Computed values

When the reaction [C5H7O2]* + Mo(MeCp)(CO)2(NO) → [C5H7O2]Mo(MeCp)(CO)(NO)* + CO (Mo(MeCp)(CO)2(NO) = dicarbonyl(methylcyclopentadienyl)(nitrosyl)molybdenum) at a full inhibitor layer of acetylacetone (enol) (bound by Hacac → C5H7O2* + ½ H2; 3.4 per nm²), less one molecule per cell, on bare (100) face of TiN (1.78 nm² cell) is calculated with r2SCAN+rVV10 (remark: an unconfirmed saddle), the q$_{Bader}$ of the reacting O atom at the transition state is -1.27 e, the q$_{Bader}$ of the reacting Mo atom at the transition state is 1.64 e and the q$_{Bader}$ of the reacting C atom at the transition state is 1.02 e.

We ran r2SCAN+rVV10 on the reaction O-H* + Zr(NMe2)4 → O-Zr(NMe2)3* + HNMe2 (Zr(NMe2)4 = tetrakis(dimethylamido)zirconium) at a full inhibitor layer of bis(dimethylamino)dimethylsilane (bound by SiMe2(NMe2)2 + H* → SiC4H12N* + C2H7N; 2.1 per nm²) on amorphous SiO$_2$ surface with an OH density of 4.1 nm⁻² (1.45 nm² cell) (remark: one patch of a glass that a learned potential made; the slab has a lower form) and found that its q$_{Bader}$ of the reacting O atom at the transition state is -1.54 e, its q$_{Bader}$ of the reacting H atom at the transition state is 0.61 e, its q$_{Bader}$ of the reacting Zr atom at the transition state is 2.37 e and its q$_{Bader}$ of the reacting N atom at the transition state is -1.27 e.

When the reaction O-H* + SiMe2(NMe2)2 → O-SiMe2(NMe2)* + HNMe2 (first ligand exchange) on hydroxylated α-Al2O3(0001), with 15.3 bridging OH per nm² (1.37 nm² cell) is calculated with r2SCAN+rVV10, the Bader charge of reacting O (TS) is -1.61 e, the Bader charge of reacting H (TS) is 0.52 e, the Bader charge of reacting Si (TS) is 3.01 e and the Bader charge of reacting N (TS) is -1.33 e.

When the reaction O-H* + HfCp(NMe2)3 → O-Hf(C5H5)(NMe2)2* + HNMe2 (HfCp(NMe2)3 = (cyclopentadienyl)tris(dimethylamido)hafnium) at a full inhibitor layer of 3-hexyne (bound by hexyne + H* → C6H11*; 2.5 per nm²), less one molecule per cell, on amorphous HfO2 with 6.7 OH per nm² (1.19 nm² cell) is calculated with r2SCAN+rVV10 (remark: one patch of a glass that a learned potential made), the q$_{Bader}$ of the reacting O atom at the transition state is -1.33 e, the q$_{Bader}$ of the reacting H atom at the transition state is 0.57 e, the q$_{Bader}$ of the reacting Hf atom at the transition state is 2.34 e and the q$_{Bader}$ of the reacting N atom at the transition state is -1.23 e.